## rubidium copper zirconium selenide (Rb2Cu2ZrSe4) (C222)
r2SCAN+rVV10 results
density: 4.94 g/cm^3
decomposition energy ΔE_d (compound minus competing phases): 22 meV per atom
atomisation energy per atom: 4.11 eV atom⁻¹

## intermetallic In4Sn (P3m1)
PBEsol results
density: 7.45 g/cm^3
DOS at E_F: 0.43 per eV per atom

## tin tungsten oxide (SnWO4) (Cc)
r2SCAN results
density: 7.35 g/cm^3
decomposition energy ΔE_d (compound minus competing phases): 6 meV per atom
atomisation energy per atom: 5.78 eV atom⁻¹

## intermetallic PdAu (R-3m)
r2SCAN results
density: 15.56 g/cm^3
decomposition energy ΔE_d (compound minus competing phases): 37 meV per atom
atomisation energy per atom: 3.84 eV atom⁻¹
DOS at E_F: 0.57 per eV per atom